Compound; Space group; Case; Method; Surface energy γ [J m⁻²]
Cs2SnTe5; I4/mcm; (102) surface; r2SCAN+rVV10; 0.37